Simulation summary

compound  space group  functional  E_f [eV atom⁻¹]
FrLuTe2  P63/mmc, no. 194  PET-MAD-S 1.6+D3(BJ) (machine-learned potential)  -1.52